Simulation summary

A chlorine–carbon defect pair (Cl<sub>C</sub>–C<sub>i</sub>) in 4H-SiC (at the h site of C, total magnetic moment 0 μ_B for q = +1 and 1 μ_B for q = 0, metastable configuration for q = +1) was studied in DD-r2SCAN (remark: it has rearranged away from the named sites; such values missed their lab check), where its Franck–Condon energy E<sub>FC</sub> in final charge state +1, from the ground-state geometry of initial charge state 0 equals 0.53 eV, its Huang–Rhys S of the final charge state +1 after a vertical transition at the geometry of charge state 0 equals 8.2, its effective phonon energy at charge +1, +1/0 configuration coordinate equals 59 meV, its Franck–Condon energy E<sub>FC</sub> in final charge state 0, from the ground-state geometry of initial charge state +1 equals 0.53 eV, its Huang–Rhys S of the final charge state 0 after a vertical transition at the geometry of charge state +1 equals 8.0 and its effective phonon energy at charge 0, +1/0 configuration coordinate equals 62 meV.

Within DD-r2SCAN, a gallium–iron defect pair (Ga<sub>Si</sub>–Fe<sub>i</sub>) in diamond cubic Si (Fd-3m, cubic) (total magnetic moment 4 μB for q = +1 and 3 μB for q = 0) (remark: such values missed their lab check) is found to have a Franck–Condon energy E<sub>FC</sub> in final charge state +1, from the ground-state geometry of initial charge state 0 of 0.07 eV, a Huang–Rhys S of the final charge state +1 after a vertical transition at the geometry of charge state 0 of 4.1, an effective phonon energy at charge +1, +1/0 configuration coordinate of 18 meV, a Franck–Condon energy E<sub>FC</sub> in final charge state 0, from the ground-state geometry of initial charge state +1 of 0.08 eV, a Huang–Rhys S of the final charge state 0 after a vertical transition at the geometry of charge state +1 of 4.4 and an effective phonon energy at charge 0, +1/0 configuration coordinate of 19 meV.

Ag on Zn's site next to a vacancy of O in wurtzite ZnO (P63mc) (net spin 1 μB at charge +2 and 0 μB at charge +1) was studied in r²SCAN (remark: one charge would lose its carrier to a band; from an extrapolated curve; such values missed their lab check), where its Franck–Condon energy E<sub>FC</sub> in final charge state +2, from the ground-state geometry of initial charge state +1 equals 0.52 eV.

Within r²SCAN, interstitial W in zinc-blende GaAs (F-43m) (net spin 3 μB at charge +3 and 2 μB at charge +2) (remark: one charge would lose its carrier to a band; such values missed their lab check) is found to have a Franck–Condon energy E<sub>FC</sub> in final charge state +3, from the ground-state geometry of initial charge state +2 of 0.14 eV, a Huang–Rhys S of the final charge state +3 after a vertical transition at the geometry of charge state +2 of 9.9, an effective phonon energy at charge +3, +3/+2 configuration coordinate of 14 meV, a Franck–Condon energy E<sub>FC</sub> in final charge state +2, from the ground-state geometry of initial charge state +3 of 0.15 eV, a Huang–Rhys S of the final charge state +2 after a vertical transition at the geometry of charge state +3 of 9.4 and an effective phonon energy at charge +2, +3/+2 configuration coordinate of 15 meV.

Within HISS, ruthenium replacing cadmium (Ru<sub>Cd</sub>) in cubic CdTe (total magnetic moment 0 μB for q = +2 and 1 μB for q = +1) (remark: such values missed their lab check) is found to have a Franck–Condon energy E<sub>FC</sub> in final charge state +2, from the ground-state geometry of initial charge state +1 of 0.34 eV, a Huang–Rhys S of the final charge state +2 after a vertical transition at the geometry of charge state +1 of 35, an effective phonon energy at charge +2, +2/+1 configuration coordinate of 9 meV, a Franck–Condon energy E<sub>FC</sub> in final charge state +1, from the ground-state geometry of initial charge state +2 of 0.36 eV, a Huang–Rhys S of the final charge state +1 after a vertical transition at the geometry of charge state +2 of 35 and an effective phonon energy at charge +1, +2/+1 configuration coordinate of 10 meV.

Within HISS, an oxygen–hydrogen defect pair (O<sub>N</sub>–H<sub>i</sub>) in wurtzite GaN (P6<sub>3</sub>mc, hexagonal) (total magnetization (μB): 0 for q = +2, 1 for q = +1, metastable minimum for q = +2) (remark: one charge is never the lowest (negative U); the pair isn't bound at some charges; from an extrapolated curve; such values missed their lab check) is found to have a Franck–Condon energy E<sub>FC</sub> in final charge state +1, from the ground-state geometry of initial charge state +2 of 1.25 eV and a Huang–Rhys S of the final charge state +1 after a vertical transition at the geometry of charge state +2 of 41.

Within r²SCAN, Os on Al's site in wurtzite AlN (P63mc) (net spin 2 μB at charge +3 and 1 μB at charge +2) (remark: such values missed their lab check) is found to have a Franck–Condon energy E<sub>FC</sub> in final charge state +3, from the ground-state geometry of initial charge state +2 of 0.62 eV, a Huang–Rhys S of the final charge state +3 after a vertical transition at the geometry of charge state +2 of 14, an effective phonon energy at charge +3, +3/+2 configuration coordinate of 34 meV, a Franck–Condon energy E<sub>FC</sub> in final charge state +2, from the ground-state geometry of initial charge state +3 of 0.64 eV, a Huang–Rhys S of the final charge state +2 after a vertical transition at the geometry of charge state +3 of 14 and an effective phonon energy at charge +2, +3/+2 configuration coordinate of 35 meV.

Within HISS, a vacancy–hydrogen defect pair (Va<sub>Si</sub>–H<sub>i</sub>) in β-Si<sub>3</sub>N<sub>4</sub> (total magnetic moment 1 μB for q = -2 and 0 μB for q = -3) (remark: one charge is never the lowest (negative U); such values missed their lab check) is found to have a Franck–Condon energy E<sub>FC</sub> in final charge state -2, from the ground-state geometry of initial charge state -3 of 0.93 eV, a Huang–Rhys S of the final charge state -2 after a vertical transition at the geometry of charge state -3 of 13, an effective phonon energy at charge -2, -2/-3 configuration coordinate of 62 meV, a Franck–Condon energy E<sub>FC</sub> in final charge state -3, from the ground-state geometry of initial charge state -2 of 1.02 eV, a Huang–Rhys S of the final charge state -3 after a vertical transition at the geometry of charge state -2 of 14 and an effective phonon energy at charge -3, -2/-3 configuration coordinate of 66 meV.